formula & space group & case & functional & remark & result \\
\hline
VTa5N6 & P-6 & +1% [1-100] uniaxial strain & rev-vdW-DF2 & - & electronic DOS in a window of about ±0.4 eV centered on the Fermi energy 0.176 states/eV per atom \\
Zr2Pb3Te7 & I4/mmm & - & GGA-PBEsol & - & electronic DOS in a window of about ±0.4 eV centered on the Fermi energy 0.400 states/eV per atom \\
MoNb7N8 & Pmm2 & biaxially strained by +1.6% in the (010) plane, cell otherwise fixed & GGA-PBE & - & electronic DOS in a window of about ±0.4 eV centered on the Fermi energy 0.257 states/eV per atom; E_strained − E_unstrained 12.44 meV/atom; average in-plane stress (tensile positive) 11.60 GPa \\
Ni3CoSi8 & Pm-3m & biaxially strained by +1.6% in the (110) plane, cell otherwise fixed & GGA-PBEsol & - & electronic DOS in a window of about ±0.4 eV centered on the Fermi energy 0.191 states/eV per atom; E_strained − E_unstrained 7.594 meV/atom; average in-plane stress (tensile positive) 5.875 GPa \\
Cu5In3O4 & Cm & - & GGA-PBE & doubtful & electronic DOS in a window of about ±0.4 eV centered on the Fermi energy 0.205 states/eV per atom \\
Mo3Nb2Hf3N8 & Pm & +1.5% [100] uniaxial strain & rVV10 & - & electronic DOS in a window of about ±0.4 eV centered on the Fermi energy 0.395 states/eV per atom \\
Ni2CoB3 & C2/m & at p = 1.5 GPa & GGA-PBEsol & - & electronic DOS in a window of about ±0.4 eV centered on the Fermi energy 0.369 states/eV per atom \\
Pt3As2Se2 & I213 & - & GGA-PBE & - & electronic DOS in a window of about ±0.4 eV centered on the Fermi energy 0.374 states/eV per atom \\
CuAlSb4O12 & P2/m & - & PBE+U & doubtful: the average over energy may be far from the value at the Fermi level itself, and can even change the other way & electronic DOS in a window of about ±0.4 eV centered on the Fermi energy 0.081 states/eV per atom \\
ordered Ta0.5Nb0.5O2 & Pmmm & at p = 9 GPa & r²SCAN & - & electronic DOS in a window of about ±0.4 eV centered on the Fermi energy 0.368 states/eV per atom \\
RuTiO4 & P-421m & -1% [001] uniaxial strain & GGA-PBE & - & electronic DOS in a window of about ±0.4 eV centered on the Fermi energy 0.516 states/eV per atom; E_strained − E_unstrained 0.597 meV/atom; longitudinal stress in uniaxial tension (+) or compression (−) -1.789 GPa \\
AlCo & R-3m & ferromagnetic & rSCAN & - & electronic DOS in a window of about ±0.4 eV centered on the Fermi energy 0.689 states/eV per atom; spin polarisation in the vicinity of the Fermi level -54.28 %; largest on-site spin moment 1.079 Bohr magnetons \\
Ti3Zr2HfN6 & C2/m & biaxially strained by -1.5% in the (001) plane, cell otherwise fixed & GGA-PBEsol & - & electronic DOS in a window of about ±0.4 eV centered on the Fermi energy 0.398 states/eV per atom; E_strained − E_unstrained 11.05 meV/atom; average in-plane stress (tensile positive) -11.18 GPa \\
RhRu11 & Pmm2 & - & RPBE & - & electronic DOS in a window of about ±0.4 eV centered on the Fermi energy 0.908 states/eV per atom \\
Sr3HfVO7 & I4mm & - & GGA-PBE & - & electronic DOS in a window of about ±0.4 eV centered on the Fermi energy 0.216 states/eV per atom; spin polarisation in the vicinity of the Fermi level 93.43 %; largest on-site spin moment 1.071 Bohr magnetons \\
W3NbS7Se & Pm & +1.5% [010] uniaxial strain & GFN1-xTB (tight binding) & - & electronic DOS in a window of about ±0.4 eV centered on the Fermi energy 0.329 states/eV per atom; E_strained − E_unstrained 1.974 meV/atom; longitudinal stress in uniaxial tension (+) or compression (−) 2.301 GPa \\
Nb2Mo2SSe7 & P3m1 & +1.6% uniaxial strain along [1-100] & PBE+D3(BJ) & - & electronic DOS in a window of about ±0.4 eV centered on the Fermi energy 0.383 states/eV per atom; E_strained − E_unstrained 2.290 meV/atom; longitudinal stress in uniaxial tension (+) or compression (−) 2.390 GPa \\
NbMo3S8 & P-6m2 & - & GFN1-xTB (tight binding) & doubtful: it relaxed to a cell whose proportions differ from the given one's by over 8% & electronic DOS in a window of about ±0.4 eV centered on the Fermi energy 0.227 states/eV per atom \\
PdCrOSe & Pm & +0.8% [001] uniaxial strain & WC & - & electronic DOS in a window of about ±0.4 eV centered on the Fermi energy 0.595 states/eV per atom; largest on-site spin moment 2.409 Bohr magnetons \\
Ti2WC2Si & P63mc & - & GGA-PBE & - & electronic DOS in a window of about ±0.4 eV centered on the Fermi energy 0.348 states/eV per atom \\
TiPdHf & Pnma & at p = 10 GPa & DFT-LDA & - & electronic DOS in a window of about ±0.4 eV centered on the Fermi energy 1.136 states/eV per atom \\
Nb8CN7 & C2/m & uniaxial ε_[100] = +1%, ε⊥ = 0 & GGA-PBEsol & - & electronic DOS in a window of about ±0.4 eV centered on the Fermi energy 0.275 states/eV per atom; E_strained − E_unstrained 1.803 meV/atom; longitudinal stress in uniaxial tension (+) or compression (−) 5.954 GPa \\
Ru9WTa2 & P4/mmm & - & GGA-PBEsol & - & electronic DOS in a window of about ±0.4 eV centered on the Fermi energy 1.011 states/eV per atom \\
Ta3Nb3C2S4 & P-3m1 & - & GGA-PBEsol & - & electronic DOS in a window of about ±0.4 eV centered on the Fermi energy 0.664 states/eV per atom \\